Within DFT (PBEsol), a neutral Si-site vacancy (site 2 of 2) in ordered Sn₀.₂Ge₀.₆Si₀.₂ (Cm) (30-atom supercell, referenced to the pure elements) (remark: doubtful: it relaxed to a cell whose proportions differ from the given one's by over 8%) is found to have a formation energy of 2.2 eV.